## amorphous GaZnO_x (Ga/Zn = 5/1), O atom (bonded to 2 Ga and 1 Zn; 2.75 Å from the defect) at an O vacancy holding two H (charge 0; as two H on metals; the missing O was bonded to 3 Ga; nearest metals Ga at 1.7 Å, Ga at 1.9 Å, Ga at 2.0 Å, Ga at 3.2 Å and Zn at 3.2 Å)
LAK on r2SCAN geometries results
remark: such values missed their lab check; a learned potential made the glass; includes a lasting rearrangement of the glass
quadrupole coupling C_Q of ¹⁷O: -5.23 MHz

## amorphous Ga-Zn oxide (Ga:Zn = 1:5), O atom (bonded to 1 Ga and 2 Zn; 2.72 Å from the defect) at an O vacancy (charge 0; the missing O was bonded to 1 Ga and 3 Zn; nearest metals Zn at 1.4 Å, Zn at 1.8 Å, Zn at 1.9 Å, Ga at 3.0 Å and Zn at 3.4 Å)
r2SCAN results
remark: such values missed their lab check; a learned potential made the glass; includes a lasting rearrangement of the glass
quadrupole coupling C_Q of ¹⁷O: 3.19 MHz
field-gradient asymmetry η: 0.72

## non-crystalline In–Ga–Zn oxide with [In]:[Ga]:[Zn] = 1:3:2, O atom (bonded to 2 Ga and 1 Zn at 1.81 to 1.94 Å), defect-free, quenched sample 8
HSE06 on r2SCAN geometries results
remark: such values missed their lab check; a learned potential made the glass
quadrupole coupling C_Q of ¹⁷O: 5.88 MHz

## amorphous Ga-Zn oxide (Ga:Zn = 1:1), O atom (bonded to 3 Ga; 2.60 Å from the defect) at an O vacancy (charge +2; the missing O was bonded to 2 Ga and 1 Zn; nearest metals Ga at 3.0 Å, Zn at 3.0 Å, Ga at 3.0 Å, Ga at 3.0 Å and Ga at 3.7 Å)
r2SCAN results
remark: such values missed their lab check; a learned potential made the glass; includes a lasting rearrangement of the glass
quadrupole coupling C_Q of ¹⁷O: 4.07 MHz
field-gradient asymmetry η: 0.33

## amorphous In-Ga-Zn oxide (In:Ga:Zn = 1:3:6), O atom (bonded to 2 Ga and 1 Zn; 3.93 Å from the defect) at an O vacancy holding one H (charge +1; as H on metal; the missing O was bonded to 1 In, 1 Ga and 2 Zn; nearest metals Zn at 1.9 Å, Zn at 2.0 Å, Ga at 2.4 Å, In at 2.4 Å and Zn at 2.9 Å)
HSE06 on r2SCAN geometries results
remark: such values missed their lab check; a learned potential made the glass
quadrupole coupling C_Q of ¹⁷O: 4.81 MHz

## non-crystalline In–Ga–Zn oxide with [In]:[Ga]:[Zn] = 5:1:6, O atom (bonded to 1 In, 1 Ga and 2 Zn at 1.89 to 2.27 Å), defect-free, quenched sample 6
r2SCAN results
remark: such values missed their lab check; a learned potential made the glass
quadrupole coupling C_Q of ¹⁷O: -2.70 MHz
field-gradient asymmetry η: 0.64

## a-InGaZnO₄ obtained at a quenching rate of 3 K ps⁻¹, O atom (bonded to 2 In and 1 Zn at 1.87 to 2.10 Å), defect-free, quenched sample 6
HSE06 on r2SCAN geometries results
remark: such values missed their lab check; a learned potential made the glass
quadrupole coupling C_Q of ¹⁷O: 3.77 MHz

## non-crystalline In–Ga–Zn oxide with [In]:[Ga]:[Zn] = 3:2:1, O atom (bonded to 2 In and 1 Ga; 2.81 Å from the defect) at an O vacancy holding one H (charge -1; as H on metal; the missing O was bonded to 1 In and 2 Ga; nearest metals Ga at 1.8 Å, In at 2.4 Å, Ga at 2.8 Å, In at 3.4 Å and Ga at 3.5 Å)
r2SCAN results
remark: such values missed their lab check; a learned potential made the glass; it may ionize in a larger cell; metals trap two of the electrons, and in HSE06 such forms are almost never as stable as charge +1
quadrupole coupling C_Q of ¹⁷O: 4.48 MHz
field-gradient asymmetry η: 0.45

## amorphous In-Zn oxide (In:Zn = 1:1), O atom (bonded to 2 In and 3 Zn at 1.91 to 2.43 Å), defect-free, quenched sample 5
HSE06 on r2SCAN geometries results
remark: such values missed their lab check; a learned potential made the glass; the sign means little, as η is near 1
quadrupole coupling C_Q of ¹⁷O: 1.64 MHz

## amorphous In-Ga oxide (In:Ga = 2:1), O atom (bonded to 3 In; 3.84 Å from the defect) at an O vacancy (charge 0; the missing O was bonded to 2 In and 1 Ga; nearest metals Ga at 1.6 Å, In at 1.9 Å, In at 2.6 Å, Ga at 3.1 Å and In at 3.6 Å)
HSE06 on r2SCAN geometries results
remark: such values missed their lab check; a learned potential made the glass
quadrupole coupling C_Q of ¹⁷O: 6.98 MHz

## amorphous InZnO_x (In/Zn = 2/1), O atom (bonded to 3 In and 1 Zn; 2.53 Å from the defect) at interstitial H (charge -1; as a hydroxyl; nearest metals In at 2.2 Å, In at 2.5 Å, Zn at 2.5 Å, In at 2.9 Å and Zn at 3.2 Å)
HSE06 on r2SCAN geometries results
remark: such values missed their lab check; a learned potential made the glass; it may ionize in a larger cell; metals trap two of the electrons, and in HSE06 such forms are almost never as stable as charge +1
quadrupole coupling C_Q of ¹⁷O: -3.05 MHz

## non-crystalline In–Ga–Zn oxide with [In]:[Ga]:[Zn] = 3:1:1, O atom (bonded to 2 In and 1 Ga; 1.84 Å from the defect) at interstitial H (charge +1; as a hydroxyl; nearest metals Zn at 2.3 Å, In at 2.6 Å, In at 2.6 Å, In at 2.6 Å and In at 3.0 Å)
r2SCAN results
remark: such values missed their lab check; a learned potential made the glass; the structure isn't a minimum in HSE06; includes a lasting rearrangement of the glass
quadrupole coupling C_Q of ¹⁷O: 3.66 MHz
field-gradient asymmetry η: 0.21

## amorphous InZnO_x (In/Zn = 1/5), O atom (neighbours Zn at 1.97 Å (which has 4 O), Zn at 2.01 Å (4 O), Zn at 2.01 Å (4 O), Zn at 2.10 Å (4 O); 2.02 Å from the defect) at an O vacancy (charge +2; the missing O was bonded to 4 Zn; nearest metals Zn at 1.9 Å, Zn at 2.0 Å, Zn at 2.1 Å, Zn at 2.9 Å and Zn at 3.3 Å)
HSE06 on r2SCAN geometries results
remark: such values missed their lab check; a learned potential made the glass
quadrupole coupling C_Q of ¹⁷O: 1.87 MHz
field-gradient asymmetry η: 0.89

## amorphous GaZnO_x (Ga/Zn = 1/2), O atom (bonded to 3 Zn; 3.08 Å from the defect) at an O vacancy (charge +2; the missing O was bonded to 1 Ga and 3 Zn; nearest metals Zn at 2.5 Å, Zn at 2.7 Å, Zn at 2.8 Å, Zn at 2.9 Å and Ga at 3.0 Å)
LAK on r2SCAN geometries results
remark: such values missed their lab check; a learned potential made the glass; includes a lasting rearrangement of the glass
quadrupole coupling C_Q of ¹⁷O: 3.78 MHz

## amorphous Ga-Zn oxide (Ga:Zn = 2:1), O atom (bonded to 2 Ga and 2 Zn; 2.47 Å from the defect) (the lower in coupling of 2 such) at an O vacancy with one H 2.5 Å away (charge -1; as H on metal; the missing O was bonded to 2 Ga and 2 Zn; the metals nearest to the vacant site are Zn at 1.6 Å, Ga at 2.1 Å, Ga at 2.2 Å, Zn at 2.4 Å and Ga at 3.6 Å)
HSE06 on r2SCAN geometries results
remark: such values missed their lab check; a learned potential made the glass; metals trap two of the electrons
quadrupole coupling C_Q of ¹⁷O: -3.25 MHz

## amorphous In-Ga oxide (In:Ga = 1:1), O atom (bonded to 3 In at 2.03 to 2.10 Å), defect-free, quenched sample 7
HSE06 on r2SCAN geometries results
remark: such values missed their lab check; a learned potential made the glass
quadrupole coupling C_Q of ¹⁷O: 5.01 MHz

## non-crystalline In–Ga–Zn oxide with [In]:[Ga]:[Zn] = 4:2:3, O atom (bonded to 1 In, 1 Ga and 1 Zn; 3.03 Å from the defect) at interstitial H (charge -1; as a hydroxyl; nearest metals Zn at 2.4 Å, In at 2.7 Å, In at 2.8 Å, In at 2.8 Å and Ga at 3.4 Å)
LAK on r2SCAN geometries results
remark: such values missed their lab check; a learned potential made the glass; it may ionize in a larger cell; metals trap two of the electrons, and in HSE06 such forms are almost never as stable as charge +1; includes a lasting rearrangement of the glass
quadrupole coupling C_Q of ¹⁷O: 2.79 MHz

## non-crystalline In–Ga–Zn oxide with [In]:[Ga]:[Zn] = 2:3:1, O atom (bonded to 2 In and 1 Ga; 3.11 Å from the defect) at an O vacancy holding one H (charge -1; as H on metal; the missing O was bonded to 1 In and 2 Ga; nearest metals In at 1.8 Å, Ga at 1.8 Å, Ga at 2.4 Å, Zn at 2.8 Å and In at 2.9 Å)
r2SCAN results
remark: such values missed their lab check; a learned potential made the glass; metals trap two of the electrons, and in HSE06 such forms are almost never as stable as charge +1
quadrupole coupling C_Q of ¹⁷O: 5.06 MHz
field-gradient asymmetry η: 0.14

## amorphous InGaO_x (In/Ga = 3/1), O atom (bonded to 3 In and 1 Ga; 3.79 Å from the defect) at interstitial H (charge -1; as H on metal; nearest metals Ga at 1.6 Å, In at 2.3 Å, In at 3.0 Å, Ga at 3.4 Å and In at 3.5 Å)
LAK on r2SCAN geometries results
remark: such values missed their lab check; a learned potential made the glass; usually not the lowest form at this charge; includes a lasting rearrangement of the glass
quadrupole coupling C_Q of ¹⁷O: -3.10 MHz

## amorphous InZnO_x (In/Zn = 1/2), O atom (bonded to 1 In and 3 Zn; 2.54 Å from the defect) at an O vacancy holding one H (charge -1; as H on metal; the missing O was bonded to 2 In and 2 Zn; nearest metals Zn at 1.9 Å, In at 1.9 Å, Zn at 2.4 Å, In at 2.6 Å and Zn at 3.0 Å)
LAK on r2SCAN geometries results
remark: such values missed their lab check; a learned potential made the glass; it may ionize in a larger cell; metals trap two of the electrons, and in HSE06 such forms are almost never as stable as charge +1
quadrupole coupling C_Q of ¹⁷O: 2.69 MHz

## amorphous Ga₂O₃, O atom (bonded to 3 Ga; 3.68 Å from the defect) at an O vacancy holding one H (charge -1; as H on metal; the missing O was bonded to 3 Ga; nearest metals Ga at 2.0 Å, Ga at 2.0 Å, Ga at 2.6 Å, Ga at 2.7 Å and Ga at 3.0 Å)
r2SCAN results
remark: such values missed their lab check; a learned potential made the glass; metals trap two of the electrons
quadrupole coupling C_Q of ¹⁷O: 5.46 MHz
field-gradient asymmetry η: 0.20

## amorphous InGaO_x (In/Ga = 1/5), O atom (bonded to 1 In and 3 Ga; to 2 In and 1 Ga without the defect; 3.77 Å from the defect) at an O vacancy (charge +2; the missing O was bonded to 3 Ga; nearest metals Ga at 1.8 Å, Ga at 1.9 Å, Ga at 3.3 Å, Ga at 3.5 Å and Ga at 3.6 Å)
r2SCAN results
remark: such values missed their lab check; a learned potential made the glass; includes a lasting rearrangement of the glass
quadrupole coupling C_Q of ¹⁷O: -3.56 MHz
field-gradient asymmetry η: 0.43

## non-crystalline In–Ga–Zn oxide with [In]:[Ga]:[Zn] = 1:4:1, O atom (neighbours Ga at 1.91 Å (which has 5 O), In at 2.06 Å (5 O), In at 2.15 Å (5 O); 3.54 Å from the defect) at an O vacancy (charge 0; the missing O was bonded to 1 In, 2 Ga and 1 Zn; nearest metals Ga at 1.5 Å, Zn at 1.8 Å, In at 2.3 Å, Ga at 2.8 Å and Zn at 3.1 Å)
r2SCAN results
remark: such values missed their lab check; a learned potential made the glass; the sign means little, as η is near 1
quadrupole coupling C_Q of ¹⁷O: -3.68 MHz
field-gradient asymmetry η: 0.91

## amorphous In₂O₃, O atom (bonded to 3 In at 2.06 to 2.18 Å), defect-free, quenched sample 5
HSE06 on r2SCAN geometries results
remark: such values missed their lab check; a learned potential made the glass
quadrupole coupling C_Q of ¹⁷O: 4.37 MHz

## amorphous InZnO_x (In/Zn = 5/1), O atom (bonded to 3 In; 2.88 Å from the defect) at interstitial H (charge -1; as a hydroxyl; nearest metals In at 2.7 Å, In at 2.7 Å, In at 2.9 Å, In at 3.3 Å and In at 3.3 Å)
HSE06 on r2SCAN geometries results
remark: such values missed their lab check; a learned potential made the glass; metals trap two of the electrons, and in HSE06 such forms are almost never as stable as charge +1; includes a lasting rearrangement of the glass
quadrupole coupling C_Q of ¹⁷O: 3.58 MHz

## amorphous InGaO_x (In/Ga = 1/2), O atom (bonded to 1 In and 2 Ga; 3.55 Å from the defect) at interstitial H (charge -1; as H on metal; nearest metals Ga at 1.5 Å, Ga at 2.5 Å, Ga at 3.0 Å, Ga at 3.1 Å and Ga at 3.3 Å)
r2SCAN results
remark: such values missed their lab check; a learned potential made the glass; usually not the lowest form at this charge
quadrupole coupling C_Q of ¹⁷O: 5.68 MHz
field-gradient asymmetry η: 0.49

## non-crystalline In–Ga–Zn oxide with [In]:[Ga]:[Zn] = 2:1:3, O atom (bonded to 2 In, 1 Ga and 1 Zn; 3.47 Å from the defect) at interstitial H (charge -1; as H on metal; nearest metals Zn at 1.6 Å, Zn at 1.7 Å, Zn at 2.8 Å, Zn at 2.8 Å and Ga at 3.0 Å)
LAK on r2SCAN geometries results
remark: such values missed their lab check; a learned potential made the glass; usually not the lowest form at this charge; the sign means little, as η is near 1
quadrupole coupling C_Q of ¹⁷O: -1.31 MHz

## amorphous In-Zn oxide (In:Zn = 1:3), O atom (bonded to 1 In and 3 Zn; 2.90 Å from the defect) at an O vacancy (charge 0; the missing O was bonded to 2 In and 1 Zn; nearest metals Zn at 1.2 Å, In at 1.9 Å, In at 2.1 Å, Zn at 3.2 Å and Zn at 3.4 Å)
HSE06 on r2SCAN geometries results
remark: such values missed their lab check; a learned potential made the glass; the sign means little, as η is near 1
quadrupole coupling C_Q of ¹⁷O: -1.19 MHz

## non-crystalline In–Ga–Zn oxide with [In]:[Ga]:[Zn] = 1:1:4, O atom (bonded to 1 In and 3 Zn; 3.00 Å from the defect) at an O vacancy with one H 3.8 Å away (charge -1; as H on metal; the missing O was bonded to 1 In, 1 Ga and 2 Zn; the metals nearest to the vacant site are Zn at 1.6 Å, In at 1.6 Å, Zn at 2.1 Å, Zn at 2.4 Å and Ga at 2.9 Å)
HSE06 on r2SCAN geometries results
remark: such values missed their lab check; a learned potential made the glass; it may ionize in a larger cell; metals trap two of the electrons, and in HSE06 such forms are almost never as stable as charge +1
quadrupole coupling C_Q of ¹⁷O: -1.07 MHz